Crystal, Space group, Method, Intraband plasma frequency [eV], rms electron group velocity at EF [×10⁵ m/s], Figure of merit ρ0λ [×10⁻¹⁶ Ω m²], Minimum plasma frequency [eV], Largest principal value of ωp [eV], Product of resistivity and electron mean free path along the most favourable axis [×10⁻¹⁶ Ω m²]
LaIn, Cmcm, r2SCAN, 2.29, 3.80, 37.7, 2.12, 2.37, 34.7
Zr6GaSn2, P-62m, r2SCAN, 2.78, 3.02, 20.5, 1.86, 4.04, 10.3
Pd₃Zr₂Ca, P4/mmm, r2SCAN, 4.35, 4.46, 12.4, 2.92, 4.92, 9.91
SnGa₂Pd₇, I4/mmm, r2SCAN, 4.24, 6.73, 19.8, 3.95, 4.37, 19.2